| compound | space group | case | theory | remark | result |
|---|---|---|---|---|---|
| trigonal NaBa2Ta3O9 | P-3m1 | neutral boron at an interstitial site, supercell size: 30 atoms, reference: pure elements | HSE | doubtful: it includes the strain energy of another functional's geometry | E_form 3.64 eV |
| monoclinic barium orthotitanate | - | substitutional silicon impurity at the titanium site, sublattice concentration 1/4 | MACE-MPA-0 (machine-learned potential) | - | ΔE_sub 0.45 eV |
| monoclinic ScNiGa4 | P2_1/m | substitutional cadmium impurity at the gallium site (2-fold site), sublattice concentration 1/16 | GGA-PBEsol | - | DOS within ~0.4 eV of EF 0.321 states/eV per atom |
| tetragonal Fe5Sb4 | I4/m | - | GGA-PBEsol | - | total magnetic moment per atom 0.83 μB per atom |
| InGaWO6 | P-421m | - | HISS+SOC | - | calculated minimum direct band gap 3.814 eV |
| monoclinic Cd4Hg3ZnS8 | Pm | neutral missing sulfur atom (site 7 of 8), 32 atoms per supercell | r²SCAN | - | calculated largest eigenvalue gap in the neighborhood of the Fermi level 1.394 eV; calculated energy gap between occupied and unoccupied states 1.394 eV |
| Ca2PbBr6 | - | neutral lead-on-calcium antisite in a sheet, 27 atoms per supercell | HSEsol | - | electron affinity 3.45 eV |
| tetragonal Zr2RhPt3Si4 | P-4m2 | neutral missing silicon atom (site 1 of 3), 40 atoms per supercell | HSE | - | DOS within ~0.4 eV of EF 0.246 states/eV per atom |
| Co2PtNi3Al6 | P2/m | (100) surface, 12.2 Å film | AM05 | doubtful | work function φ 4.63 eV |
| orthorhombic CaPtP | Pmc2_1 | - | GGA-PBEsol | - | calculated energy gap between occupied and unoccupied states 0.000 eV |
| Nb8Sn | I4/mmm | - | MACE-MPA-0 (machine-learned potential) | - | formation energy per atom -0.05 eV/atom |
| CsLiSnCl6 | P312 | - | HSE | - | calculated bandgap 4.54 eV |
| monoclinic TaSn3S8 | P2/m | neutral missing sulfur atom (site 2 of 4), 24 atoms per supercell | rVV10 | - | DOS within ~0.4 eV of EF 0.233 states/eV per atom |
| Na2TiO3 | C2/c | (001) surface, 7.5 Å film | PBEsol+U | - | electron affinity 1.17 eV |
| trigonal Ta10Ge7 | P-31m | (10-11) surface, 8.4 Å slab | HSE | doubtful: it includes the strain energy of another functional's geometry | surface energy γ 1.92 J m⁻² |
| monoclinic ZnCd5S2SeTe3 | Cm | - | HSE | - | calculated bandgap 1.25 eV |